When PbLuCuSe2S in Pnma is calculated with r²SCAN, the calculated minimum vertical gap between the valence and conduction bands is 1.69 eV.

When Hf6Cu8Be15 in Fm-3m is calculated with r²SCAN, the net spin moment is 0.00 μB/atom.

We ran r2SCAN+rVV10 on Nb4Pd in Fmmm and found that its spin polarization P of the electric current (P < 0 for minority spin) is 0.0 %, its √⟨v_F²⟩ is 5.12 10⁵ m/s, its min. plasma freq. over all directions is 4.86 eV, its ρλ product is 7.2 10⁻¹⁶ Ω m², its ρλ along the best axis is 4.9 10⁻¹⁶ Ω m² and its ρ0λ along the worst transport axis is 11.6 10⁻¹⁶ Ω m².

We ran r2SCAN+rVV10 on K3LiI4 in R3m and found that its net spin moment is 0.00 μB/atom.

When AgCaBr3 in R-3c (temperature: 300) is calculated with PET-OMAD, anharmonic (SCPH), at 300 K (on a structure that the potential relaxed and DFT didn't), the SCPH atomic volume at 300 K using a machine learning interatomic potential is 30.20 Å3/atom.

When Pt2Zn2SnSb in P-4m2 is calculated with r2SCAN+rVV10, the solar absorptivity of a planar surface is 29 %.

We ran r²SCAN on LaScSi in I4/mmm and found that its atomic volume is 25.7 Å3/atom.

We ran r²SCAN on RaAg2Tl in Cmcm and found that its atomic volume is 30.6 Å3/atom.